strontium indium aluminum telluride SrInAlTe$_{4}$, thin (100)-oriented layer, slab thickness of about 12 Å, indexed in the ordered cell, Te atoms nearest the surface replaced with Se | HSE06 | theoretical smallest direct gap 2.126 eV